Q: What does DD-PBE0 on HSE06 geometries give for a C–B defect pair (Cᵢ–B_C) in 4H-SiC (4H polytype, charge 0, spin 1/2, on the quasi-cubic site of C, about Cs symmetry, nucleus: B with 1 C at 1.39 Å and 2 Si at 1.87 to 1.90 Å, part of the defect, 1.39 Å from the atom with the most spin) (remark: this charge is never the stable one)?
A: The ¹¹B Fermi contact term A_iso is -18.5 MHz, the b(¹¹B) (A∥ = a + 2b) is 7.46 MHz, the C_Q(¹¹B) is 5.35 MHz and the spin density integrated over the atom's Voronoi cell is 0.076 electrons.

Q: What does r²SCAN+rVV10 give for an isolated slab with 12 metal-atom layers built from bulk P21/c Hf₀.₅Zr₀.₅O₂ in the (110) orientation (Hf and Zr in alternate planes, bare) (remark: not checked against measurements)?
A: The interlayer spacing between cation layers 7 and 8 (numbered from the surface with the higher vacuum level) is 1.495 angstrom, the interlayer spacing between cation layers 8 and 9 (numbered from the surface with the higher vacuum level) is 2.143 angstrom, the interlayer spacing between cation layers 9 and 10 (numbered from the surface with the higher vacuum level) is 1.447 angstrom, the interlayer spacing between cation layers 10 and 11 (numbered from the surface with the higher vacuum level) is 2.257 angstrom and the interlayer spacing between cation layers 11 and 12 (numbered from the surface with the higher vacuum level) is 1.272 angstrom.

Task: estimate the HSE06-D3//r²SCAN+rVV10 result for AlMe3 adsorbed on bare bixbyite Y2O3(111) (coverage 0.52 per nm², intact) (remark: not checked against measurements; counts from the monomer, though the vapour can be largely dimers).
Answer: adsorption energy (negative if bound) -3.09 eV

Q: What does PBEsol ΔSCF on r²SCAN+rVV10 geometries give for a surface O atom (bonded to H and Si, and to Hf of the adsorbate; donating an H bond to O; level with the adsorbate-free surface's top heavy atom) beside intact adsorbed HfI4 on Si(100)-(2×1) with one OH and one H coadsorbed on each dimer in a non-alternating arrangement along the row (coverage 0.85 per nm²) (remark: its lab check passed, but had no case like this)?
A: The O 1s binding energy (referenced to the vacuum level of the adsorbate-free surface, calibrated to one measured line) is 537.32 eV.